Calculated properties

revPBE gives cubic Ta₂Hf in Fd-3m a wavenumber of the lowest-lying optical phonon at the Brillouin zone centre (negative if imaginary) of -25.72 cm⁻¹.
PET-OMat-S (machine-learned potential) gives rhombohedral In₅As₂Sb₃ in R3m a wavenumber of the lowest-lying optical phonon at the Brillouin zone centre (negative if imaginary) of 21.28 cm⁻¹.
PET-OMAD-S (machine-learned potential) predicts that trigonal tellurium (-0.75% biaxial strain in the (10-10) plane) has a wavenumber of the lowest-lying optical phonon at the Brillouin zone centre (negative if imaginary) of 65.61 cm⁻¹.
PBE predicts that CaF2 in Fm-3m (+1% uniaxial strain along [001]) has a wavenumber of the lowest-lying optical phonon at the Brillouin zone centre (negative if imaginary) of 229.8 cm⁻¹.
LDA gives In2SeS in P-6m2 a wavenumber of the lowest-lying optical phonon at the Brillouin zone centre (negative if imaginary) of 18.66 cm⁻¹.
PBE predicts that Ca3Mg3N4 in P2/m has a wavenumber of the lowest-lying optical phonon at the Brillouin zone centre (negative if imaginary) of 57.89 cm⁻¹.
PBE predicts that D022 ZrAl3 in I4/mmm has a wavenumber of the lowest-lying optical phonon at the Brillouin zone centre (negative if imaginary) of 126.6 cm⁻¹.
PBEsol predicts that Sc3AlN4 in C2/m (-2.4% biaxial strain in the (001) plane, other dimensions held) has a wavenumber of the lowest-lying optical phonon at the Brillouin zone centre (negative if imaginary) of 216.8 cm⁻¹.
LDA predicts that 3R-molybdenum diselenide (-1% biaxial strain in the (0001) plane) has a wavenumber of the lowest-lying optical phonon at the Brillouin zone centre (negative if imaginary) of 173.3 cm⁻¹.
PBE gives marcasite-type OsP2 in Pnnm (-0.8% uniaxial strain along [010]) a wavenumber of the lowest-lying optical phonon at the Brillouin zone centre (negative if imaginary) of 152.4 cm⁻¹.
PBE+D3(BJ) predicts that rhombohedral Sb₂S₃ (antimony trisulfide) in R-3m has a wavenumber of the lowest-lying optical phonon at the Brillouin zone centre (negative if imaginary) of 56.21 cm⁻¹.
PET-MAD-S 1.6 (machine-learned potential) gives CdHgS2 in P3m1 (+0.8% biaxial strain in the (10-10) plane) a wavenumber of the lowest-lying optical phonon at the Brillouin zone centre (negative if imaginary) of 30.08 cm⁻¹.